Within rev-vdW-DF2, Ni(PF3)4 adsorbed on the Ni-precovered (21.9 nm⁻²), Al/Ni-terminated (110) surface of NiAl (slab cell with a surface area of 1.64 nm²) (remark: the program warned about an electronic state) is found to have a Ni–P bond distance in the adsorbate of 2.10 Å and a F–P bond distance in the adsorbate of 1.58 Å.